Computed values

the study of adsorption in HSE06+D4 (starting from r2SCAN's structures) gives a (001) slab of orthorhombic MgCuGa (No. 38) (remark: on one of two sides that nearly tie) an energy of adsorption of chlorine from D4-corrected HSE06 of -1.77 eV. the study of adsorption in HSE06+D4 (starting from r2SCAN's structures) predicts that the (001) surface of Pr2Ni5B4 (C2/m) has an energy of adsorption of chlorine from D4-corrected HSE06 of -2.83 eV. the study of adsorption in HSE06+D4 (starting from r2SCAN's structures) predicts that the (112) surface of Rh2ZrGa (I4/mmm) has an energy of adsorption of chlorine from D4-corrected HSE06 of -1.96 eV, a HSE06-D4 adsorption energy of CO of -1.82 eV and a chlorine adsorption energy minus CO adsorption energy from HSE06 with the D4 dispersion correction of -0.14 eV.